Computed values

Within r2SCAN, Mg on Al's site next to interstitial H in alpha-Al2O3 (R-3c) (charge 0) (remark: such values missed their lab check, which had only other elements) is found to have an initial-state Al 2p ΔBE referenced to the defect-free host (1 atom, distance to defect center 2.5 Å, algebraic minimum over 2 nonequivalent sites at that distance) of -0.02 eV, an initial-state Al 2p core-level binding energy shift relative to the pristine crystal for an atom 2.5 Å from the defect center (higher value of 2 inequivalent site types at that distance) of 0.14 eV, an initial-state Al 2p core-level binding energy shift relative to the pristine crystal for an atom 2.7 Å from the defect center of -0.06 eV, an initial-state Al 2p core-level binding energy shift relative to the pristine crystal for an atom 2.9 Å from the defect center of 0.14 eV, an initial-state Al 2p core-level binding energy shift relative to the pristine crystal for an atom 3.6 Å from the defect center of -0.09 eV and an initial-state Al 2p core-level binding energy shift relative to the pristine crystal for an atom 4.3 Å from the defect center of -0.19 eV.